First-principles data

At the HSE06 level, the La_Zr–La_Zr pair in baddeleyite (ZrO₂) (charge -1, spin 1/2, about C1 symmetry, nucleus: La with 7 O at 2.25 to 2.44 Å, part of the defect, 4.38 Å from the atom with the most spin) (remark: this charge is never the stable one; the isotropic part lacks core polarization) shows a ¹³⁹La A-tensor principal component (smallest in magnitude) of 6.06 MHz, a middle eigenvalue of the ¹³⁹La hyperfine interaction tensor (ordered by absolute value) of 6.16 MHz and a principal ¹³⁹La hyperfine coupling of largest magnitude of 15.3 MHz.

At the HSE06 level, the F_O–Sr_La pair in hexagonal La₂O₃ (charge +1, spin 1/2, on the O site with 6 La at a mean 2.73 Å, about C1 symmetry, nucleus: La with 7 O at 2.29 to 2.82 Å, 2.82 Å from the atom with the most spin) (remark: a lower, rearranged state exists; the isotropic part lacks core polarization) shows a ¹³⁹La A-tensor principal component (smallest in magnitude) of -7.96 MHz, a middle eigenvalue of the ¹³⁹La hyperfine interaction tensor (ordered by absolute value) of -29.8 MHz and a principal ¹³⁹La hyperfine coupling of largest magnitude of -30.5 MHz.